## a 2-atom Sb cluster on Rh(111), lowest flat-lying form
DFT-PBEsol results
shortest Sb-Sb bond length in the cluster: 3.40 Å
shortest distance to a surface Rh atom: 2.55 Å
overall charge state of the cluster from Bader charge analysis: 0.88 e
Hirshfeld net spin population N↑ − N↓ of the cluster: 0.0 Bohr magnetons
adhesion energy relative to the free cluster frozen in its supported geometry (positive = bound): 8.67 eV

## a 3-atom Sb cluster on monolayer 1T-SnS2, lowest flat-lying form
r²SCAN+rVV10 results
shortest Sb-Sb bond length in the cluster: 2.72 Å
shortest distance to a surface S atom: 2.73 Å
overall charge state of the cluster from Bader charge analysis: 0.63 e
Hirshfeld net spin population N↑ − N↓ of the cluster: 0.0 Bohr magnetons
adhesion energy relative to the free cluster frozen in its supported geometry (positive = bound): 1.08 eV